DFT results

We ran RPBE on Li$_9$Ge$_4$ (P6$_3$/mmc) and found that its density of states within about 0.4 eV of the Fermi level is 0.205 states/eV per atom.
We ran GW (G0W0@PBE) on GaAlN2 (P4/mmm) (-3% uniaxial strain along [001], other dimensions held) and found that its calculated smallest direct gap is 3.023 eV.
When NiAg (Cmmm) is calculated with DFT (PBE), the mean Fermi velocity is 3.236 10⁵ m/s and the largest spin moment on one atom is 0.290 μB.
We ran PW91 on TiGe (P6$_3$/mmc) and found that its density of states within about 0.2 eV of the Fermi level is 0.262 states/eV per atom and its mean Fermi velocity is 3.202 10⁵ m/s.